Calculated properties

tetragonal GeO8Zr3 (I-42m, #121) by crystal optics for second-harmonic generation (r²SCAN's bands, shifted to HSE06's gap) => shortest phase-matched second-harmonic wavelength 359 nm, optical birefringence at 1064 nm 0.076, walk-off angle ρ for the best phase-matched direction at 1064 nm 2.2 deg